Simulation summary

compound  symmetry  case  functional  result
BiIn₂Ni₆Sb  Pmm2  (100)-plane biaxial strain: +0.5%  PET-OMat-S (machine-learned potential)  energy relative to the unstrained cell 0.424 meV/atom; mean in-plane stress, positive in tension 0.815 GPa
Mo₃P  I-42m  (001) biaxial strain, ε∥ = +1%, ε⊥ = 0  PET-OMAD-S (machine-learned potential)  energy relative to the unstrained cell 4.918 meV/atom; mean in-plane stress, positive in tension 5.394 GPa
TaNb3N4  Pmm2  -1% biaxial strain in the (001) plane  PET-MAD-S 1.6 (machine-learned potential)  energy relative to the unstrained cell 3.563 meV/atom; mean in-plane stress, positive in tension -5.420 GPa
β-TeO₃  -  under +2.25% shear between [0001] and [11-20]  MACE-MPA-0+D3(BJ) (machine-learned potential)  energy relative to the unstrained cell 2.717 meV/atom; shear stress 3.276 GPa
SiGe  Pmma  -2.4% uniaxial strain along [001]  Tersoff (force field)  energy relative to the unstrained cell 4.005 meV/atom; uniaxial stress, positive in tension -2.474 GPa
cubic MnRbF₃  -  +3% uniaxial deformation along [110]  CHGNet 0.3.0 (machine-learned potential)  energy relative to the unstrained cell 2.568 meV/atom; uniaxial stress, positive in tension 1.690 GPa
SnMgSeTe  P4/mmm  +1.5% uniaxial deformation along [110], cell otherwise fixed  DFT-PBE  energy relative to the unstrained cell 1.751 meV/atom; uniaxial stress, positive in tension 1.488 GPa
NbSiC₂  P3m1  +1% uniaxial deformation along [11-20]  PET-OMAD-S (machine-learned potential)  energy relative to the unstrained cell 1.060 meV/atom; uniaxial stress, positive in tension 2.732 GPa
Ge₃Si  C2/m  +1% uniaxial deformation along [001]  MACE-MPA-0 (machine-learned potential)  energy relative to the unstrained cell 0.811 meV/atom; uniaxial stress, positive in tension 1.154 GPa
Sn₂STe  Pm  (010)-plane biaxial strain: -1.5%  DFT-PBE  energy relative to the unstrained cell 2.277 meV/atom; mean in-plane stress, positive in tension -0.805 GPa
MoWN₂  Imm2  +1% uniaxial deformation along [100]  SevenNet-l3i5 (machine-learned potential)  energy relative to the unstrained cell 1.059 meV/atom; uniaxial stress, positive in tension 3.269 GPa
SiGeO₄  I4₁md  +2% uniaxial deformation along [001], cell otherwise fixed  DFT-r2SCAN  energy relative to the unstrained cell 6.901 meV/atom; uniaxial stress, positive in tension 12.63 GPa